Computed values

HSE06 hybrid DFT predicts that GaAl3N3As (P3m1) has a density of states within about 0.2 eV of the Fermi level of 0.107 states/eV per atom.
r2SCAN meta-GGA predicts that Au4 Ba1 Sr1 (P6/mmm, No. 191) has a density of states within about 0.2 eV of the Fermi level of 0.306 states/eV per atom, a Drude plasma energy (mean over directions) of 4.468 eV, a Drude plasma energy (in the basal plane) of 5.006 eV, a Drude plasma energy (along c) of 3.125 eV, a resistivity times mean free path, ρλ (mean over directions) of 21.78 10⁻¹⁶ Ω m² and a resistivity times mean free path, ρλ (in the basal plane) of 17.63 10⁻¹⁶ Ω m².
SOGGA11 gives Li2Ni4As3P (Amm2) a density of states within about 0.4 eV of the Fermi level of 0.621 states/eV per atom and an energy of mixing from LiNi2P2 and LiNi2As2 in the I4/mmm structure of 6.316 meV/atom.
r²SCAN+rVV10 predicts that Hf1 Ni1 Pt1 Si2 (I-4m2, No. 119) has a volume of 14.5 Å³/atom.
DFT (PBEsol) gives Sr3SnSe4 (Pm-3m) a hole mass (harmonic mean over directions) of 0.053 m_e, a shear modulus (Hill average) of 27.14 GPa, a Young's modulus (Hill average) of 68.26 GPa, a highest zone-centre vibration of the computed cell of 158.1 cm⁻¹, a Poisson's ratio (Hill average) of 0.258 and a longitudinal speed of sound in a polycrystal of 4.083 km/s.
mBJ gives NaLi3B2F10 (C2/m) (-0.5% biaxial strain in the (001) plane) a computed band gap of 12.29 eV.
WC gives C1 N4 Ti2 W3 (P3m1, No. 156) a computed band gap of 0.00 eV.
PET-OMAD-S (machine-learned potential) predicts that InAl3As4 (Pm) has a volume of 24.1 Å³/atom.